Calculated properties

wurtzite MgTe (P63mc), Y substituting for Mg, 1 in 24 | MACE-MPA-0 (machine-learned potential) | energy of substitution 0.16 eV
ZrHf3C2N2 (R3m, #160), boron at the carbon position (B_C) (next to 3 Hf and 3 Zr), substitution level 1/8 | r2SCAN | lattice parameter a 3.261 angstrom | unit cell dimension c 31.99 angstrom | mean dopant-site bond length (CN = 6) 2.314 angstrom | relative change in volume per atom 0.722 %
H2FePO5 (C2/c, #15) | r2SCAN (remark: not the ground state) | maximum local spin moment 4.067 μ_B
Ga2In2SSe3 (P3m1, #156), neutral selenium vacancy (V_Se) (site 5 of 6), 48-atom supercell | HISS | theoretical largest gap near E_F 1.172 eV | theoretical energy gap between occupied and unoccupied states 1.172 eV
manganese(II) nitride, (101)-cut slab, roughly 11 Å in thickness, outermost Mn sites occupied by Co | vdW-DF-C09 | electronic density of states near the Fermi level (within about 0.2 eV) 0.921 states/eV per atom | spin polarization near E_F 17.11 % | maximum local spin moment 2.266 μ_B
Ba2CaGeTe4 (P2/m) | PBEsol | m_e* 0.40 m_0
Ru2CaGeAs(100) surface (I4mm, #107), t_film = 6.3 Å | r2SCAN | γ_surf 1.74 J/m2
Mn2MoB4(100) surface (Immm, #71), t_film = 4.5 Å | LDA | electronic density of states near the Fermi level (within about 0.2 eV) 0.647 states/eV per atom | spin polarization near E_F 19.80 % | maximum local spin moment 2.362 μ_B
Fe2ScYCGe2(010) surface (Cm, #8), t_film = 7.7 Å | PBEsol | γ_surf 2.28 J/m2
CuPdSrGe2(100) surface (I-4m2, #119), t_film = 8.6 Å | LDA (remark: doubtful: it includes the strain energy of another functional's geometry) | γ_surf 1.16 J/m2
sulvanite-type Cu3VTe4 (P-43m), Ti substituting for V, 1 in 4 | BEEF-vdW | energy of substitution -0.84 eV
HgCd2SeTe2(010) surface (Cmc21, #36), t_film = 7.8 Å | HSE06 | theoretical band-gap energy 1.86 eV
InBiSe3(010) surface (Pnma, #62), t_film = 4.1 Å | BLYP (remark: doubtful: it includes the strain energy of another functional's geometry) | γ_surf 0.06 J/m2
SnGa8(110) surface (I4/mmm, #139), t_film = 12.3 Å | r2SCAN | average nearest-neighbor distance ⟨d_NN⟩ 2.844 angstrom | film thickness measured between the outermost atomic centers 10.32 angstrom | minimum distance between any two atoms 2.783 angstrom
Au5Ag2In3 (C2/c), (001) surface, 5.2 Å film | r²SCAN+SOC (remark: doubtful: it includes the strain energy of another functional's geometry) | γ_surf 0.72 J/m2
Ga8Ru3Y3 (C2/m, #12) | mTASK | electronic density of states near the Fermi level (within about 0.4 eV) 0.441 states/eV per atom